DFT results

When CO2 [P42/mnm] (started as P41212) is calculated with MACE-MPA-0 (machine-learned potential) (remark: doubtful: it includes the strain energy of another functional's geometry), the relative energy vs. the Pa-3 polymorph is 1.44 meV atom⁻¹.